Computed values

Q: What does Boltzmann equation in the hybrid HSE06 give for Sc2GeSe (R-3m)?
A: The proportion of lattice thermal conductivity due to interband phonon tunnelling at 300 K (Boltzmann transport, HSE06) is 1.06 % and the HSE06-BTE average phonon linewidth normalized by frequency at 300 K is 0.72 %.